Calculated properties

initially bare Si(100), with buckled dimers (p(2×2)), after adding 10.2 Cl per nm², one impact of a neutral 35 eV Ar atom, incident along the normal, aimed at a point 0.1 Å from the middle of the widest gap between the top atoms, on a line that passes 0.29 Å from Cl 1.1 Å below the top and 0.60 Å from Si 3.0 Å below the top, slab at 0 K, depths below the host's highest atom, negative above it
functional: r2SCAN molecular dynamics
remark: one trajectory, not a mean
kinetic energy of the slab (at 1 fs): 0.00 eV
kinetic energy of the slab (at 6 fs): 0.00 eV
kinetic energy of the slab (at 11 fs): 0.01 eV
kinetic energy of the slab (at 16.3 fs): 0.52 eV
kinetic energy of the slab (at 21.5 fs): 6.99 eV
kinetic energy of the slab (at 24.8 fs): 16.22 eV

bare Cu(111), one impact of a neutral 35 eV Ar atom, incident along the normal, on a line that passes 0.71 Å from Cu at the top and 1.90 Å from Cu at the top, slab at 0 K, depths below the host's highest atom, negative above it
functional: r2SCAN molecular dynamics
remark: one trajectory, not a mean
kinetic energy of the slab (at 536.9 fs): 5.46 eV